- Janus monolayer of SnS-type SnSiSe2 with the SiSe half above and the SnSe half below, in a form with the cell's two metals shifted opposite ways, on the polar form's lattice: r2SCAN+rVV10 (remark: not checked against measurements; the gap closes away from the polar form, so it's sensitive to the k-mesh) E_tot w.r.t. the polar form 211.89 meV per 4-atom cell
- bilayer of H-MoSeTe (Te-Mo-Se from the bottom) on H-MoSeTe (Se-Mo-Te from the bottom) in AbA CbC stacking, site order: bottom to top, uppercase = anion: HSE06 on r2SCAN+rVV10 geometries (remark: not checked against measurements) calculated energy band gap 1.70 eV